{"compound": "GaMe3 adsorbed on GaN(0001), with three F for every four top Ga atoms", "system": "coverage 0.95 per nm², intact", "method": "r²SCAN+rVV10", "remark": "the slab has an unscreened polarization field; at best metastable, as a reacted form is lower in r2SCAN+rVV10; a bond of the surface opens", "surface preparation energy (distortion to the adsorption geometry) [eV]": 2.67, "adsorbate contribution to the deformation energy [eV]": 3.99, "interaction energy of the strained adsorbate and surface in the distortion/interaction analysis [eV]": -8.82, "non-local van der Waals contribution to the adsorption energy [eV]": -0.43}